Calculated properties

LaAuIn3 (I4mm), 197Au Mössbauer spectrum by r²SCAN => quadrupole splitting (QS) at the Au site -0.50 mm/s, principal component of the electric field gradient at the gold site -4.71 ×10²¹ V/m², Au-site field-gradient asymmetry parameter 0.00
MnAuTe2 (P21/m), 197Au Mössbauer spectrum by r²SCAN+rVV10 => quadrupole splitting (QS) at the Au site -3.63 mm/s, principal component of the electric field gradient at the gold site -34.0 ×10²¹ V/m², Au-site field-gradient asymmetry parameter 0.20
Sc3Au2Zn9 (Immm), 197Au Mössbauer spectrum by r²SCAN => quadrupole splitting (QS) at the Au site -0.27 mm/s, principal component of the electric field gradient at the gold site -2.48 ×10²¹ V/m², Au-site field-gradient asymmetry parameter 0.43
Ba5RhAu2 (Pbam), 197Au Mössbauer spectrum by r²SCAN => quadrupole splitting (QS) at the Au site -1.19 mm/s, principal component of the electric field gradient at the gold site -11.0 ×10²¹ V/m², Au-site field-gradient asymmetry parameter 0.38
La2Pd4AuSn3 (P-4m2), 197Au Mössbauer spectrum by r²SCAN => quadrupole splitting (QS) at the Au site 1.69 mm/s, principal component of the electric field gradient at the gold site 16.0 ×10²¹ V/m², Au-site field-gradient asymmetry parameter 0.00
Cu8Au2Ge (C2/m), 197Au Mössbauer spectrum by r²SCAN => quadrupole splitting (QS) at the Au site 1.42 mm/s, principal component of the electric field gradient at the gold site 13.4 ×10²¹ V/m², Au-site field-gradient asymmetry parameter 0.16
Pt6AuB3 (P1), 197Au Mössbauer spectrum by r²SCAN => quadrupole splitting (QS) at the Au site -1.50 mm/s, principal component of the electric field gradient at the gold site -12.4 ×10²¹ V/m², Au-site field-gradient asymmetry parameter 0.95
YIr2Ga5 (Immm), 193Ir Mössbauer spectrum by r²SCAN => quadrupole splitting (QS) at the Ir site 2.27 mm/s, principal component of the electric field gradient at the iridium site 13.8 ×10²¹ V/m², Ir-site field-gradient asymmetry parameter 0.63
Sr6PtAu2 (Pnnm), 197Au Mössbauer spectrum by r²SCAN => quadrupole splitting (QS) at the Au site 0.50 mm/s, principal component of the electric field gradient at the gold site 4.59 ×10²¹ V/m², Au-site field-gradient asymmetry parameter 0.47
LaScTaIr2 (I-4m2), 193Ir Mössbauer spectrum by r²SCAN => quadrupole splitting (QS) at the Ir site -3.47 mm/s, principal component of the electric field gradient at the iridium site -21.3 ×10²¹ V/m², Ir-site field-gradient asymmetry parameter 0.60
Zr2AuAl2 (P4/mbm), 197Au Mössbauer spectrum by r²SCAN => quadrupole splitting (QS) at the Au site -0.37 mm/s, principal component of the electric field gradient at the gold site -3.48 ×10²¹ V/m², Au-site field-gradient asymmetry parameter 0.00
Rb2PtAuO4 (Amm2), 197Au Mössbauer spectrum by r²SCAN => quadrupole splitting (QS) at the Au site 2.27 mm/s, principal component of the electric field gradient at the gold site 18.8 ×10²¹ V/m²
Pt2AgAu (P4mm), 197Au Mössbauer spectrum by r²SCAN => quadrupole splitting (QS) at the Au site 0.28 mm/s, principal component of the electric field gradient at the gold site 2.68 ×10²¹ V/m², Au-site field-gradient asymmetry parameter 0.00
Pd7AuTe2 (I4/mmm), 197Au Mössbauer spectrum by r²SCAN => quadrupole splitting (QS) at the Au site 0.17 mm/s, principal component of the electric field gradient at the gold site 1.57 ×10²¹ V/m², Au-site field-gradient asymmetry parameter 0.00
Y5Pd2Au (I4/mcm), 197Au Mössbauer spectrum by r²SCAN => quadrupole splitting (QS) at the Au site 0.58 mm/s, principal component of the electric field gradient at the gold site 5.43 ×10²¹ V/m², Au-site field-gradient asymmetry parameter 0.00
La5AuSn3 (P63/mcm), 197Au Mössbauer spectrum by r²SCAN => quadrupole splitting (QS) at the Au site -0.21 mm/s, principal component of the electric field gradient at the gold site -1.98 ×10²¹ V/m², Au-site field-gradient asymmetry parameter 0.00
La3IrBiO (P21/m), 193Ir Mössbauer spectrum by r²SCAN+rVV10 => quadrupole splitting (QS) at the Ir site -1.96 mm/s, principal component of the electric field gradient at the iridium site -11.7 ×10²¹ V/m², Ir-site field-gradient asymmetry parameter 0.74
FeRu4Ir4 (I4/mmm), 193Ir Mössbauer spectrum by r²SCAN => quadrupole splitting (QS) at the Ir site 0.53 mm/s, principal component of the electric field gradient at the iridium site 3.40 ×10²¹ V/m², Ir-site field-gradient asymmetry parameter 0.31
Ni8Au (I4/mmm), 197Au Mössbauer spectrum by r²SCAN => quadrupole splitting (QS) at the Au site 0.39 mm/s, principal component of the electric field gradient at the gold site 3.68 ×10²¹ V/m², Au-site field-gradient asymmetry parameter 0.00
Pd2AuSb (P4/mmm), 197Au Mössbauer spectrum by r²SCAN => quadrupole splitting (QS) at the Au site 0.65 mm/s, principal component of the electric field gradient at the gold site 6.15 ×10²¹ V/m², Au-site field-gradient asymmetry parameter 0.00
Rb4Au6Se3S2 (P31m), 197Au Mössbauer spectrum by r²SCAN+rVV10 => quadrupole splitting (QS) at the Au site -5.19 mm/s, principal component of the electric field gradient at the gold site -48.9 ×10²¹ V/m², Au-site field-gradient asymmetry parameter 0.10
Ni2IrZn (Cmmm), 193Ir Mössbauer spectrum by r²SCAN => quadrupole splitting (QS) at the Ir site 0.27 mm/s, principal component of the electric field gradient at the iridium site 1.63 ×10²¹ V/m², Ir-site field-gradient asymmetry parameter 0.67
CaScAu2 (P4/mmm), 197Au Mössbauer spectrum by r²SCAN => quadrupole splitting (QS) at the Au site -2.04 mm/s, principal component of the electric field gradient at the gold site -17.2 ×10²¹ V/m², Au-site field-gradient asymmetry parameter 0.87
Mg5AgAu2In2 (P4/mbm), 197Au Mössbauer spectrum by r²SCAN => quadrupole splitting (QS) at the Au site 0.55 mm/s, principal component of the electric field gradient at the gold site 4.70 ×10²¹ V/m², Au-site field-gradient asymmetry parameter 0.85
ZnAu2I4 (I-42m), 197Au Mössbauer spectrum by r²SCAN+rVV10 => quadrupole splitting (QS) at the Au site -0.13 mm/s, principal component of the electric field gradient at the gold site -1.23 ×10²¹ V/m², Au-site field-gradient asymmetry parameter 0.00
VAuGa (P21/m), 197Au Mössbauer spectrum by r²SCAN => quadrupole splitting (QS) at the Au site -2.02 mm/s, principal component of the electric field gradient at the gold site -18.8 ×10²¹ V/m², Au-site field-gradient asymmetry parameter 0.31
Ag2Au2Zn (C2/c), 197Au Mössbauer spectrum by r²SCAN => quadrupole splitting (QS) at the Au site -0.58 mm/s, principal component of the electric field gradient at the gold site -4.87 ×10²¹ V/m², Au-site field-gradient asymmetry parameter 0.88
BaSrAgAu (Amm2), 197Au Mössbauer spectrum by r²SCAN => quadrupole splitting (QS) at the Au site -1.37 mm/s, principal component of the electric field gradient at the gold site -12.9 ×10²¹ V/m², Au-site field-gradient asymmetry parameter 0.01
Zr4AuZn (P4/mmm), 197Au Mössbauer spectrum by r²SCAN => quadrupole splitting (QS) at the Au site -2.25 mm/s, principal component of the electric field gradient at the gold site -21.2 ×10²¹ V/m², Au-site field-gradient asymmetry parameter 0.00
LaAu4In (F-43m), 197Au Mössbauer spectrum by r²SCAN => quadrupole splitting (QS) at the Au site -2.29 mm/s, principal component of the electric field gradient at the gold site -21.6 ×10²¹ V/m², Au-site field-gradient asymmetry parameter 0.00
Cu5AuGe (Cmmm), 197Au Mössbauer spectrum by r²SCAN => quadrupole splitting (QS) at the Au site 2.45 mm/s, principal component of the electric field gradient at the gold site 22.6 ×10²¹ V/m², Au-site field-gradient asymmetry parameter 0.35
ScCu2Au (I4/mmm), 197Au Mössbauer spectrum by r²SCAN => quadrupole splitting (QS) at the Au site -0.99 mm/s, principal component of the electric field gradient at the gold site -9.35 ×10²¹ V/m², Au-site field-gradient asymmetry parameter 0.00